Calculations on Pb3HgSTe3 [R3m] with DFT (PBEsol) yield a lowest ω_opt(Γ) (< 0 if imaginary) of 37.57 cm⁻¹.